Simulation summary

Calculations on a C atom (in a molecule with no bond to the surface; bonded to 3 C and Ru; one of 3 alike) of intact adsorbed (2,4-dimethylpentadienyl)(ethylcyclopentadienyl)ruthenium on amorphous SiO2 surface with OH at an areal density of 4.1 nm⁻² (0.69 nm⁻² coverage) with PBEsol ΔSCF on r2SCAN+rVV10 geometries (remark: not checked against measurements; one small patch, and a learned potential made the glass; the surface is metastable, as it has a lower form) yield a core-level C 1s binding-energy shift (relative to C bonded to 3 C and Ru in gaseous Ru(EtCp)(dmpd), a mean over 3 such atoms) of 0.16 eV.